First-principles data

Ge(100)-2×1:H, with a single H on every dimer atom, reaction Si2H6 → SiH2(SiH3)* + H*, cell footprint 1.28 nm² by rev-vdW-DF2//r²SCAN+rVV10 (remark: r2SCAN+rVV10 missed its lab check on barriers) => activation energy Ea referenced to the adsorbed state 1.69 eV, apparent activation energy relative to the separated reactants 1.35 eV
hydroxylated monoclinic ZrO2(-111), with 4.5 bridging OH per nm², carrying the product of O-H* + Ru(dmpd)2 → O-Ru(dmpd)* + Hdmpd, reaction Ru(dmpd)* + H2 → RuH(dmpd)* + H* (with that H on an atom that held the fragment), cell footprint 1.33 nm² by rev-vdW-DF2//r²SCAN+rVV10 (remark: not checked against measurements; includes a rearrangement of the surface; the precursor's own reaction is doubtful) => activation energy Ea referenced to the adsorbed state 0.82 eV
amorphous HfO2 surface with 6.7 F atoms per nm², reaction Hf(MeCp)2Me(OMe) → Hf(MeCp)2(OMe)* + Me* (Hf(MeCp)2Me(OMe) = methoxo(methyl)bis(methylcyclopentadienyl)hafnium), cell footprint 1.19 nm² by HSE06-D3(BJ)//r²SCAN+rVV10 (remark: r2SCAN+rVV10 missed its lab check on barriers; a lower path may exist; crowded by its periodic images; one patch of a glass that a learned potential made; the slab has a lower form) => activation energy Ea referenced to the adsorbed state 0.96 eV, apparent activation energy relative to the separated reactants -1.24 eV
amorphous SiO2 with 4.1 OH per nm², carrying the product of O-H* + MoCp2H2 → O-MoH(C5H5)2* + H2, reaction MoH(C5H5)2* + H2 → MoH2(C5H5)2* + H* (with that H on an atom that held the fragment, and then MoC10H12 leaves to the gas), 1.45 nm² cell by rev-vdW-DF2//r²SCAN+rVV10 (remark: not checked against measurements; an approximate top, which may be no true saddle; one patch of a glass that a learned potential made; the precursor's own reaction is doubtful; the slab has a lower form) => activation energy Ea referenced to the adsorbed state 1.21 eV, apparent activation energy relative to the separated reactants 1.07 eV
β-Si3N4(0001) with 6.0 OH and 6.0 NH per nm², carrying the product of O-H* + Ru(PhEt)(Et-chd) → O-Ru(PhEt)(Et-chd·H)*, reaction Ru(PhEt)(Et-chd·H)* + H2 → RuH(PhEt)* + Et-chd·H2, cell footprint 1.50 nm² by HSE06-D3(BJ)//r²SCAN+rVV10 (remark: not checked against measurements; a lower path may exist; the slab has a lower form) => activation energy Ea referenced to the adsorbed state 0.69 eV, apparent activation energy relative to the separated reactants 0.59 eV
amorphous WO3 with 4.1 OH per nm² (a model of tungsten's native oxide), carrying the product of O-H* + RuCpEt(CO)2 → O-Ru(C5H5)(CO)2* + C2H6, reaction Ru(C5H5)(CO)2* + H2 → RuH(C5H5)(CO)2* + H* (with that H on an atom that held the fragment, and then RuC7H6O2 leaves to the gas), cell footprint 1.46 nm² by ωB97M-V//r²SCAN+rVV10 (remark: not checked against measurements; one patch of a glass that a learned potential made; the precursor's own reaction is doubtful) => activation energy Ea referenced to the adsorbed state 1.11 eV, apparent activation energy relative to the separated reactants 1.00 eV, ΔE_rxn (separated reactants → adsorbed products, surface annealed) -0.21 eV, annealed-surface reaction energy, separated reactants to separated products 0.73 eV, byproduct desorption energy, E_des 0.95 eV
clean cobalt (0001) surface, reaction Ru(chd)(CO)3 → Ru(CO)3* + chd* (Ru(chd)(CO)3 = tricarbonyl(1,3-cyclohexadiene)ruthenium), cell footprint 0.84 nm² by rev-vdW-DF2//r²SCAN+rVV10 (remark: r2SCAN+rVV10 missed its lab check on barriers; from a constrained structure, not a true saddle) => activation energy Ea referenced to the adsorbed state 0.99 eV, apparent activation energy relative to the separated reactants -1.60 eV
clean rhodium (111) surface, reaction Ru(EtCp)2 → C14H17Ru* + H* (by C-H scission; Ru(EtCp)2 = bis(ethylcyclopentadienyl)ruthenium) at a full inhibitor layer of (dimethylamino)trimethylsilane (bound by SiMe3(NMe2) → SiC5H14N* + ½ H2; 2.0 per nm²), less one molecule per cell,, cell footprint 0.99 nm² by optB88-vdW//r²SCAN+rVV10 (remark: not checked against measurements; crowded by its periodic images; its electronic state is in doubt; r2SCAN+rVV10's magnetism here may be an artefact) => activation energy Ea referenced to the adsorbed state 0.87 eV
bare Cu(100), reaction C5H14NSi* → CH2* + C4H12NSi* at a full inhibitor layer of (dimethylamino)trimethylsilane (bound by SiMe3(NMe2) → SiC5H14N* + ½ H2; 2.0 per nm²), 1.01 nm² cell by optB88-vdW//r²SCAN+rVV10 (remark: r2SCAN+rVV10 missed its lab check on layers' densities and losses; an unconfirmed saddle) => energy barrier 1.08 eV
amorphous Al2O3 surface with 7.2 F atoms per nm², reaction RuCp2 → Ru(C5H5)* + C5H5* (RuCp2 = bis(cyclopentadienyl)ruthenium), cell footprint 1.11 nm² by ωB97M-V//r²SCAN+rVV10 (remark: r2SCAN+rVV10 missed its lab check on barriers; a lower path may exist; a structure isn't fully relaxed; one patch of a glass that a learned potential made; the slab has a lower form) => activation energy Ea referenced to the adsorbed state 3.27 eV, apparent activation energy relative to the separated reactants 2.21 eV
clean (100) surface of TiN, reaction [C6H5O3P]H* + MoCl5 → [C6H5O3P]MoCl4* + HCl at a full inhibitor layer of phenylphosphonic acid (bound by PhPO3H2 → PC6H6O3* + ½ H2; 4.5 per nm²), less one molecule per cell,, cell footprint 1.78 nm² by rev-vdW-DF2//r²SCAN+rVV10 (remark: not checked against measurements; an unconfirmed saddle; the adsorbed precursor is ionized, so this holds only at about one per cell) => activation energy Ea referenced to the adsorbed state 2.32 eV
bare TaN(100), cubic phase, distorted, reaction Hf(NMe2)4 → C8H23HfN4* + H* (by C-H scission, on the surface's metal atoms; Hf(NMe2)4 = tetrakis(dimethylamido)hafnium) at a full inhibitor layer of 3-hexyne (bound by hexyne → C6H9* + ½ H2; 3.2 per nm²), cell footprint 1.54 nm² by r²SCAN+rVV10 (remark: not checked against measurements; its electronic state is in doubt; the ideal slab's distortion is peculiar to this cell) => activation energy Ea referenced to the adsorbed state 1.69 eV
disordered RuO2 layer on Ru(0001), with 3.8 OH per nm² (a model of ruthenium's native oxide), carrying the product of O-H* + MoOCl4 → O-MoOCl3* + HCl, reaction MoOCl3* + H2 → MoHOCl2* + HCl, cell footprint 1.57 nm² by rev-vdW-DF2//r²SCAN+rVV10 (remark: not checked against measurements; its electronic state is in doubt; one patch of a glass that a learned potential made) => activation energy Ea referenced to the adsorbed state 1.04 eV, apparent activation energy relative to the separated reactants 0.95 eV, reaction energy with the products still adsorbed, referenced to the separated reactants 0.84 eV, reaction energy from the separated reactants to the separated products 1.04 eV, byproduct desorption energy, E_des 0.20 eV
GaN(0001) surface terminated by OH on three quarters of the top Ga and by H2O on the remaining quarter, reaction Mo(CO)6 → Mo(CO)5* + CO, cell footprint 1.05 nm² by HSE06-D3(BJ)//r²SCAN+rVV10 (remark: r2SCAN+rVV10 missed its lab check on barriers; the polar slab has an unscreened field; the slab has a lower form) => activation energy Ea referenced to the adsorbed state 1.38 eV, apparent activation energy relative to the separated reactants 0.91 eV
Mo(110), with half a layer of O in threefold hollows (2×1), reaction RuCp2 → C10H9Ru* + H* (by C-H scission, with the H going to the surface's O; RuCp2 = bis(cyclopentadienyl)ruthenium), 1.12 nm² cell by RPBE//r²SCAN+rVV10 (remark: r2SCAN+rVV10 missed its lab check on barriers) => activation energy Ea referenced to the adsorbed state 1.12 eV, apparent activation energy relative to the separated reactants 1.49 eV
wurtzite CoO(0001) with 5.7 bridging OH per nm² (a model of cobalt's native oxide), reaction C4H9S* → C4H8 + SH* at a full inhibitor layer of butanethiol (bound by BuSH + OH* → C4H9S* + H2O; 5.7 per nm²), 1.40 nm² cell by optB88-vdW//r²SCAN+rVV10 (remark: r2SCAN+rVV10 missed its lab check on layers' densities and losses; a lower path may exist; a structure isn't fully relaxed; this method nearly closes the oxide's gap) => energy barrier 1.92 eV